[r²SCAN+rVV10] Cs₃PaSn₂Te₆ [C2/m]: mean Bader charge on cesium atoms = 0.75 e, mean Bader charge on protactinium atoms = 1.90 e, mean Bader charge on tin atoms = 0.77 e, mean Bader charge on tellurium atoms = -0.95 e
[r2SCAN] La₂SiO₄(CN₂) [P1̄]: mean Bader charge on lanthanum atoms = 2.23 e, mean Bader charge on silicon atoms = 3.30 e, mean Bader charge on carbon atoms = 1.73 e, mean Bader charge on oxygen atoms = -1.57 e, mean Bader charge on nitrogen atoms = -1.60 e
[r²SCAN+U] CoP₂O₇ [P1̄]: mean Bader charge on cobalt atoms = 1.94 e, mean Bader charge on phosphorus atoms = 3.90 e, mean Bader charge on oxygen atoms = -1.39 e
[r2SCAN] La2ScIn [P21/m]: mean Bader charge on lanthanum atoms = 0.57 e, mean Bader charge on scandium atoms = 0.75 e, mean Bader charge on indium atoms = -1.90 e